Computed values

| compound | case | theory | remark | highest occupied level of the slab's upper half (relative to vacuum) [eV] | lowest unoccupied level of the slab's upper half (relative to vacuum) [eV] |
|---|---|---|---|---|---|
| a rearranged form of amorphous SiO2 with F, after replacing 4.1 O per nm² by 2 F each | 1.45 nm² cell | r²SCAN+rVV10 | a rebuilt layer, which a real surface needn't reach; one patch of a glass that a learned potential made | -9.39 | -2.48 |
| a rearranged form of fluorinated rutile TiO2(110), with terminal F and bridging F, after adsorbing 1.7 HF per nm² | 1.15 nm² cell | HSE06//r²SCAN+rVV10 | a rebuilt layer, which a real surface needn't reach; sensitive to the slab's thickness | -9.54 | -5.25 |